Computed values

TaAu4 intermetallic in C2/m, #12 / GGA-PBEsol / density of states within about 0.4 eV of the Fermi level 0.655 states/eV per atom